Computed values

DFT-LDA predicts that Nb replacing W (Nb(W)) in WMoSe₄ (P-3m1, trigonal) (1 out of 6) (remark: doubtful) has a net spin moment of the cell of 0.000 μB and a largest spin moment on one atom of 0.000 μB.
r²SCAN predicts that Pb replacing Al (Pb(Al)) (site 1 of 3) in ScAl₃N₄ (P3m1, trigonal) (1 out of 12) (remark: doubtful: the moment doesn't fit the electron count, so bands are partly filled on this k-mesh) has a net spin moment of the cell of 0.875 μB and a largest spin moment on one atom of 0.145 μB.
GGA-PBE gives the neutral Fe vacancy (V(Fe)) in LiNbO3-type ScFeO₃ (calculated in a cell of 40 atoms) a net spin moment of the cell of 1.998 μB and a largest spin moment on one atom of 3.678 μB.
GGA-PBE predicts that the neutral Li vacancy (V(Li)) (5-fold site) in Li₄AgF₅ (C2/m, monoclinic) (calculated in a cell of 30 atoms) has a net spin moment of the cell of 1 μB and a largest spin moment on one atom of 0.215 μB.
GGA-PBEsol gives the neutral Ge vacancy (V(Ge)) (site 2 of 5) in Ge₅Si₇ (R3, rhombohedral) (calculated in a cell of 24 atoms) (remark: doubtful: the moment doesn't fit the electron count, so bands are partly filled on this k-mesh) a net spin moment of the cell of 0.680 μB and a largest spin moment on one atom of 0.071 μB.
GGA-PBEsol predicts that Hf replacing vanadium (Hf(V)) (5-fold site) in NaV₃O₈ (P2₁/m, monoclinic) (x_Hf = 16.7%) has a net spin moment of the cell of 1 μB and a largest spin moment on one atom of 0.417 μB.
GGA-PBE gives Hf replacing Bi (Hf(Bi)) in LiBiF₆ (R-3, rhombohedral) (1 out of 4) a net spin moment of the cell of 0.994 μB and a largest spin moment on one atom of 0.130 μB.
GGA-PBEsol predicts that a neutral Hf antisite on the Sb site (Hf(Sb)) (4-fold site) in HfTiCo₂Sb₂ (R3m, rhombohedral) (calculated in a cell of 24 atoms) has a net spin moment of the cell of 0.963 μB and a largest spin moment on one atom of 0.086 μB.
GGA-PBE gives a neutral In antisite on the P site (In(P)) in In₄PN₃ (P-43m, cubic) (calculated in a cell of 32 atoms) (remark: doubtful: the moment doesn't fit the electron count, so bands are partly filled on this k-mesh) a net spin moment of the cell of 2.965 μB and a largest spin moment on one atom of 0.442 μB.
PBE+D3(BJ) predicts that Bi replacing Se (Bi(Se)) in InGaSeTe (P-6m2, hexagonal) (x_Bi = 25%) (remark: doubtful) has a net spin moment of the cell of 0.184 μB and a largest spin moment on one atom of 0.056 μB.
GGA-PBEsol gives Bi replacing Pb (Bi(Pb)) in PbFe₂SnO₆ (R3, rhombohedral) (1 out of 4) (remark: doubtful: the moment doesn't fit the electron count, so bands are partly filled on this k-mesh) a net spin moment of the cell of 0.509 μB and a largest spin moment on one atom of 3.676 μB.
r²SCAN gives Mg substituting for Na in Na6MnCl8 (Fm-3m) (16.7% Mg) (remark: doubtful: the moment doesn't fit the electron count, so bands are partly filled on this k-mesh) a net spin moment of the cell of 4.283 μB and a largest spin moment on one atom of 4.039 μB.